Calculated properties

formula, symmetry, functional, result
La3Te2S, "P-3m1, #164", PBEsol + spin-orbit coupling, electron–phonon coupling constant λ 0.37; relative contribution of the three lowest phonon branches to λ 29 %; critical temperature for superconductivity 0.11 K; anisotropic superconducting transition temperature 0.14 K; Tc^McMillan 0.13 K; Tc (Allen-Dynes) 0.13 K
NbAu2, "P6/mmm, #191", PBEsol + spin-orbit coupling, electron–phonon coupling constant λ 0.21; relative contribution of the three lowest phonon branches to λ 22 %; critical temperature for superconductivity 0.00 K; anisotropic superconducting transition temperature 0.00 K; electronic heat capacity coefficient renormalised by electron-phonon coupling 2.5 mJ/(K² mol of formula units); total DOS at the Fermi level (both spins) 0.29 per eV per atom
Cu3Al, "P63/mmc, #194", r2SCAN, electron–phonon coupling constant λ 0.27; relative contribution of the three lowest phonon branches to λ 28 %; critical temperature for superconductivity 0.00 K; anisotropic superconducting transition temperature 0.00 K; electronic heat capacity coefficient renormalised by electron-phonon coupling 3.7 mJ/(K² mol of formula units); total DOS at the Fermi level (both spins) 0.31 per eV per atom
Y2GaP, "Cmcm, #63", r2SCAN, electron–phonon coupling constant λ 0.28; relative contribution of the three lowest phonon branches to λ 22 %; critical temperature for superconductivity 0.00 K; anisotropic superconducting transition temperature 0.00 K; electronic heat capacity coefficient renormalised by electron-phonon coupling 5.2 mJ/(K² mol of formula units); total DOS at the Fermi level (both spins) 0.43 per eV per atom
YCuAl, "P-62m, #189", r2SCAN, electron–phonon coupling constant λ 0.42; relative contribution of the three lowest phonon branches to λ 23 %; critical temperature for superconductivity 0.42 K; anisotropic superconducting transition temperature 0.54 K; Tc^McMillan 0.49 K; Tc (Allen-Dynes) 0.50 K
hcp Co, P63/mmc, PBEsol, minority-spin electron-phonon coupling constant λ 0.54; spin-resolved λtr for the minority channel 0.58
CoPd8, I4/mmm, PBEsol, minority-spin electron-phonon coupling constant λ 0.42; spin-resolved λtr for the minority channel 0.45
BaSi6, Cmcm, r2SCAN, electron–phonon coupling constant λ 0.64; relative contribution of the three lowest phonon branches to λ 22 %; critical temperature for superconductivity 3.8 K; anisotropic superconducting transition temperature 4.3 K; Tc^McMillan 4.5 K; Tc (Allen-Dynes) 4.6 K